Computed values

zinc oxide, Cu–Si defect pair (Cu_{Zn}–Si_{Zn}), charge +2, spin 1/2, about C1 symmetry, nucleus: Zn with 4 O at 1.96 to 2.00 Å, 3.18 Å from the atom with the most spin; HSE06 (remark: the isotropic part lacks core polarization); ⁶⁷Zn isotropic hyperfine interaction A_iso: 1.72 MHz; b(⁶⁷Zn) (hyperfine convention A∥ = a + 2b): 0.64 MHz